Simulation summary

DFT (PBEsol) run on Cr4MoWS4Se8 (Cm) (remark: doubtful: it includes the strain energy of another functional's geometry) finished: energy of mixing from Cr2MoS2Se4 and Cr2WS2Se4 in the P3m1 structure = 4.353 meV/atom